| crystal | symmetry | system | method | remark | result |
|---|---|---|---|---|---|
| KPbIClBr | Pmmm | - | DFT-LDA | without LO-TO splitting | highest phonon wavenumber at q = 0 (without LO–TO splitting) 169 cm-1 |
| ordered Mg₀.₅Zn₀.₅O | R3̄m | ε_[0001] = +1%, uniaxial | DFT (PBEsol) | - | lowest zone-center optical phonon frequency (negative if imaginary) 103.4 cm-1; orientationally averaged electronic relative permittivity ε_r,∞ 4.122; direction-averaged n(0) 2.030; optical birefringence (extraordinary minus ordinary) -0.033 |
| ordered Ge₀.₅Si₂.₅N₄ | I4̄ | - | DFT-LDA | doubtful: it includes the strain energy of another functional's geometry | formation energy from the elements -1.2 eV atom⁻¹ |
| HfCoPtSi₂ | Cmme | with the lattice vectors of HfCoNiSi₂ | SCAN | - | D(E) averaged from about 0.2 eV below to about 0.2 eV above E_F 0.394 states/eV per atom |